Computed values

Crystal	Space group	Case	Method	Remark	Formation energy [eV per atom]
rhombohedral Al2BaO6Ti	R-3	-	HSE06	-	-3.18
rhombohedral Cl6FeMg	R-3	spin-polarized, FM	r2SCAN	doubtful: it includes the strain energy of another functional's geometry	-1.13
InSc3STe5	Cm	-	BEEF-vdW	-	-1.06
rhombohedral As2In5N3	R3m	-	r2SCAN	-	0.00
trigonal CuIn2Ni2	P3m1	-	MACE-MPA-0 (machine-learned potential)	-	-0.07
hexagonal Hg3Ru2Y	P6/mmm	-	r2SCAN	-	0.22
Rh8Ni	I4/mmm	-	WC	doubtful: it includes the strain energy of another functional's geometry	0.03
tetragonal Ba5Hf4S13	I4/mmm	-	MACE-MPA-0 (machine-learned potential)	-	-1.86